DFT results

Within rev-vdW-DF2 on r²SCAN+rVV10 geometries, the reaction Si-N + NH3 → Si-NH2 + H-N of one molecule with one Si-N bond in a-SiCN:H with 21 at.% H (modeled as Si46N32C26H28) (at one 1.79 Å bond picked for a low transition state and for a low product, with the attacked Si bonded to 1 H and 3 N, and the leaving N to 3 Si at angles of 89° and 120° to the bond) (remark: not checked against measurements; the glass is a bond-switching model; this glass's gap and easiest reactions may be those of defects) is found to have an energy of the pre-reaction complex relative to the gas-phase molecule and the bare glass of 0.24 eV.